Simulation summary

Task: estimate the DFT-LDA result for MgGeSi2N4 [I-4] (remark: doubtful: the cell and its end members may not have kept one structure).
Answer: mixing energy relative to MgSiN2 and GeSiN2 in the I-42d structure 37.63 meV/atom